Computed values

1. Ti4C3 (R-3m), on the lattice of Al4C3: PBE mean distance to the nearest neighbour 2.011 Å, mean distance from the Ti site to its first shell of neighbours 2.012 Å
2. wurtzite SiGe (P63mc), -2.4% biaxial strain in the (11-20) plane: LAK volume 21 Å³/atom
3. Zn3S2Se (P63mc): PBEsol+D3(BJ) energy relative to the P3m1 order with 33% unlike pairs 0.045 meV/atom
4. LuGaAl₂O₆ (No. 146): PBE volume 10 Å³/atom
5. Sc₂TaNbO₈ (No. 1): WC (remark: doubtful: it includes the strain energy of another functional's geometry) energy relative to the P2 order with 75% unlike pairs 34.81 meV/atom
6. L12 YPt3 (Pm-3m): PBE lowest optical phonon at the zone centre (negative if imaginary) 113.0 cm⁻¹
7. Ge₄Se₃Te (No. 6): SCAN electron effective mass 0.29 m_e
8. Ga₃AlP₂As₂ (No. 25), uniaxial [001] strain of +2%: GFN1-xTB (tight binding) energy relative to the unstrained cell 1.725 meV/atom, uniaxial stress, positive in tension 1.264 GPa
9. Ca₂H₃PO₆ (No. 189), uniaxial [0001] strain of +3.6%: PBEsol volume 10 Å³/atom
10. B2 ruthenium monoaluminide, +0.5% (111) biaxial strain: PBEsol density of states within about 0.2 eV of the Fermi level 0.797 states/eV per atom, mean Fermi velocity 5.549 10⁵ m/s, energy relative to the unstrained cell 0.858 meV/atom, mean in-plane stress, positive in tension 2.195 GPa
11. CaMg₅SnGeO₂ (No. 38): MACE-MPA-0 (machine-learned potential) (remark: without LO-TO splitting) highest zone-center phonon 351 cm-1
12. FeCo₉ (No. 187), under 4.5 GPa: PBE density of states within about 0.2 eV of the Fermi level 0.940 states/eV per atom, spin polarisation near the Fermi level -59.63 %, largest spin moment on one atom 2.326 μB
13. SnSi₃ (No. 115): GW (G₀W₀@PBE) calculated band gap 0.6 eV
14. Co₂ZrSi₂ (No. 139): PBE volume 14 Å³/atom
15. SrPbZr2O6 (I-42m): LDA (remark: doubtful: it includes the strain energy of another functional's geometry) formation energy -3.3 eV/atom
16. arsenic(V) chloride (AsCl₅) (No. 14): PBE+D3(BJ) (remark: doubtful) density 2.344 g/cm³, lattice constant a 6.546 Å, lattice constant b 11.06 Å, lattice constant c 11.60 Å, β of the conventional cell 121.7 °